DFT results

With r2SCAN+rVV10, we obtain for W2Re2S3Te5 in P3m1 (remark: doubtful) an enthalpy of formation of -0.16 eV per atom.